First-principles data

## thermal ALD of Ru on Ru(0001) from Ru(PhEt)(chd), then O2, doses: 10 Pa for 2 s then 100 Pa for 10 s, with 5 s purges, PhEt: ethylbenzene, chd: 1,3-cyclohexadiene
a mean-field microkinetic model on RPBE//rev-vdW-DF2 (worse than guessing on published processes) results
remark: this model missed its lab check; the model has no sink for the precursor's carbon, so any that stays limits growth; no growth of Ru, with solid RuO2 favoured; that may be false, as this functional puts deposition too far uphill
net Ru growth per cycle (100 °C): 0.00 atoms/nm²
net Ru growth per cycle (200 °C): 0.00 atoms/nm²
net Ru growth per cycle (300 °C): 0.00 atoms/nm²